Computed values

crystal	space group	theory	result
tetragonal TiGeO4	P-4m2	r2SCAN	D_calc 5.176 g/cm³; mean distance to the closest neighbouring atom 1.845 Å; cell parameter a 3.294 Å; c 5.456 Å; mean bond length between the Ti site and its 4 nearest neighbours 1.851 Å
trigonal TiCdN2	P3m1	r2SCAN	D_calc 6.468 g/cm³; mean distance to the closest neighbouring atom 2.090 Å; cell parameter a 3.129 Å; c 5.703 Å; mean bond length between the Cd site and its 4 nearest neighbours 2.268 Å
orthorhombic Ru3Si2B2	Cmmm	r2SCAN	D_calc 8.328 g/cm³; mean distance to the closest neighbouring atom 2.222 Å; cell parameter a 2.986 Å; lattice parameter b 17.85 Å; c 2.851 Å; mean bond length between the Si site and its 14 nearest neighbours 2.674 Å
cubic LiS2	Pa-3	r2SCAN	D_calc 2.130 g/cm³; mean distance to the closest neighbouring atom 2.185 Å; cell parameter a 6.052 Å; avg. 1NN shell distance (S site) 1.987 Å